Computed values

We ran r2SCAN+rVV10//rev-vdW-DF2 on the reaction Al(CH3CH(CH2)CH3)2F* → Al(CH3CH(CH2)CH3)2* + F* on Al-terminated γ-TiAl(110) (remark: this method puts whole depositions too far uphill; the slab's lower magnetic state isn't used) and found that its energy of reaction with all species adsorbed separately is 0.50 eV.